When CH3CH(CH3)NH2 adsorbed on Al-terminated NiAl(100) is calculated with RPBE//rev-vdW-DF2 (remark: the same calculation in rev-vdW-DF2 missed its lab check on binding energies), the harmonic Gibbs free energy of adsorption at 10 Pa and 200 °C is 0.47 eV, the harmonic Gibbs free energy of adsorption at 10 Pa and 300 °C is 0.73 eV and the harmonic Gibbs free energy of adsorption at 10 Pa and 400 °C is 0.98 eV. When SiI3OCH(CH2N(CH3)2)(CH3) adsorbed on Ni/Si-terminated NiSi(010) (axes b < a < c) is calculated with r²SCAN+rVV10//rev-vdW-DF2 (remark: the same calculation in rev-vdW-DF2 missed its lab check on binding energies; the surface itself rearranges), the harmonic Gibbs free energy of adsorption at 10 Pa and 200 °C is -0.43 eV, the harmonic Gibbs free energy of adsorption at 10 Pa and 300 °C is -0.11 eV and the harmonic Gibbs free energy of adsorption at 10 Pa and 400 °C is 0.21 eV. When atomic I adsorbate/CoSi2(110) (mixed Co/Si termination) is calculated with optB88-vdW//rev-vdW-DF2 (remark: the same calculation in rev-vdW-DF2 missed its lab check on binding energies), the harmonic Gibbs free energy of adsorption at 10 Pa and 200 °C is -1.60 eV, the harmonic Gibbs free energy of adsorption at 10 Pa and 300 °C is -1.40 eV and the harmonic Gibbs free energy of adsorption at 10 Pa and 400 °C is -1.20 eV. We ran optB88-vdW//rev-vdW-DF2 on CH3I* on Al-terminated D0₂₃ (tI16) ZrAl3(110) (remark: the same calculation in rev-vdW-DF2 missed its lab check on binding energies) and found that its harmonic Gibbs free energy of adsorption at 10 Pa and 200 °C is 0.55 eV, its harmonic Gibbs free energy of adsorption at 10 Pa and 300 °C is 0.76 eV and its harmonic Gibbs free energy of adsorption at 10 Pa and 400 °C is 0.97 eV. We ran RPBE//rev-vdW-DF2 on CH3NCCH2 on the Al-terminated (10-11) surface of Ni2Al3 (remark: the same calculation in rev-vdW-DF2 missed its lab check on binding energies) and found that its harmonic Gibbs free energy of adsorption at 10 Pa and 200 °C is -0.85 eV, its harmonic Gibbs free energy of adsorption at 10 Pa and 300 °C is -0.55 eV and its harmonic Gibbs free energy of adsorption at 10 Pa and 400 °C is -0.25 eV. When [Al(CH3CH(CH2)CH3)2(Me-amd)] adsorbed on a (110)-oriented IrAl substrate with a mixed Al/Ir terminating layer (Me-amd: N,N'-dimethylacetamidinate) is calculated with r²SCAN+rVV10//rev-vdW-DF2 (remark: the same calculation in rev-vdW-DF2 missed its lab check on binding energies), the harmonic Gibbs free energy of adsorption at 10 Pa and 400 °C is -0.27 eV. When Al(Me-amd)(C2H5)2 adsorbed on Al/Cu-terminated θ-CuAl2(101) (Me-amd: N,N'-dimethylacetamidinate) is calculated with r²SCAN+rVV10//rev-vdW-DF2 (remark: the same calculation in rev-vdW-DF2 missed its lab check on binding energies), the harmonic Gibbs free energy of adsorption at 10 Pa and 200 °C is -0.11 eV, the harmonic Gibbs free energy of adsorption at 10 Pa and 300 °C is 0.21 eV and the harmonic Gibbs free energy of adsorption at 10 Pa and 400 °C is 0.52 eV. We ran optB88-vdW//rev-vdW-DF2 on MoOI adsorbed on Si-terminated Mo5Si3(110) (remark: the same calculation in rev-vdW-DF2 missed its lab check on binding energies) and found that its harmonic Gibbs free energy of adsorption at 10 Pa and 200 °C is -3.80 eV, its harmonic Gibbs free energy of adsorption at 10 Pa and 300 °C is -3.50 eV and its harmonic Gibbs free energy of adsorption at 10 Pa and 400 °C is -3.19 eV. We ran rev-vdW-DF2 on HN(CH3)2_ads on platinum (111) (remark: this method missed its lab check on binding energies) and found that its harmonic Gibbs free energy of adsorption at 10 Pa and 200 °C is -0.18 eV, its harmonic Gibbs free energy of adsorption at 10 Pa and 300 °C is 0.08 eV and its harmonic Gibbs free energy of adsorption at 10 Pa and 400 °C is 0.33 eV. We ran optB88-vdW//rev-vdW-DF2 on SiI3OCH3/HfSi(210) (Si termination, lattice parameters b < c < a) (remark: the same calculation in rev-vdW-DF2 missed its lab check on binding energies; an adsorbate has partly split; some starts fell apart, so it may be short-lived) and found that its harmonic Gibbs free energy of adsorption at 10 Pa and 200 °C is -1.51 eV, its harmonic Gibbs free energy of adsorption at 10 Pa and 300 °C is -1.25 eV and its harmonic Gibbs free energy of adsorption at 10 Pa and 400 °C is -0.99 eV. We ran RPBE//rev-vdW-DF2 on Al(N(CH3)2)I2 adsorbed on Al/Cu-terminated η2-CuAl(001) (axes b < c < a) (remark: the same calculation in rev-vdW-DF2 missed its lab check on binding energies) and found that its harmonic Gibbs free energy of adsorption at 10 Pa and 200 °C is 0.02 eV, its harmonic Gibbs free energy of adsorption at 10 Pa and 300 °C is 0.32 eV and its harmonic Gibbs free energy of adsorption at 10 Pa and 400 °C is 0.62 eV. When Ru(dmbd)(CO)3 adsorbed on Ru(10-15) (dmbd: 2,3-dimethylbutadiene) is calculated with RPBE//rev-vdW-DF2 (remark: the same calculation in rev-vdW-DF2 missed its lab check on binding energies), the harmonic Gibbs free energy of adsorption at 10 Pa and 200 °C is -0.39 eV, the harmonic Gibbs free energy of adsorption at 10 Pa and 300 °C is -0.07 eV and the harmonic Gibbs free energy of adsorption at 10 Pa and 400 °C is 0.25 eV.